DFT results

Calculations on HfS3Se5V3 in Pm (same cell size and shape as HfPt3S3Se5) with HISS yield a largest single-site spin moment (m_max) of 1.830 Bohr magnetons.